Within PET-OMat-S (machine-learned potential), Co3Ga [Fm-3m] is found to have a formation enthalpy of -0.1 eV per atom.

Within PET-OMat-S (machine-learned potential), Mn5Ru [Amm2] is found to have a formation enthalpy of 0.0 eV per atom.

Na3GaTe4 [I-42m] was studied in MS1 (remark: doubtful: it includes the strain energy of another functional's geometry), where its formation enthalpy equals -0.4 eV per atom.

Within SevenNet-l3i5 (machine-learned potential), CrMoSi3C5 [R3m] is found to have a formation enthalpy of 0.1 eV per atom.

ZrTi3Ni4In2Sb2 [C2] was studied in DFT-r2SCAN, where its formation enthalpy equals -0.6 eV per atom.

In4Al3N2Sb5 [R3m] was studied in DFT-r2SCAN, where its formation enthalpy equals 0.0 eV per atom.

Within optB88-vdW, NbW2Te6 [Cm] (remark: doubtful: it includes the strain energy of another functional's geometry) is found to have a formation enthalpy of -0.1 eV per atom.

RbReF6 [R-3m] was studied in optB86b-vdW (remark: doubtful: it includes the strain energy of another functional's geometry), where its formation enthalpy equals -2.4 eV per atom.

Y3IrZn2 [P4/mmm] was studied in DFT-r2SCAN, where its formation enthalpy equals -0.6 eV per atom.

PuRu3B2 [P6/mmm] was studied in MS-PBEl, where its formation enthalpy equals -0.5 eV per atom.

In2SnGeGa2S6 [Amm2] was studied in PET-OMat-S (machine-learned potential), where its formation enthalpy equals -0.3 eV per atom.

Within r²SCAN+rVV10, Sn2SSe3 [P3m1] is found to have a formation enthalpy of -0.2 eV per atom.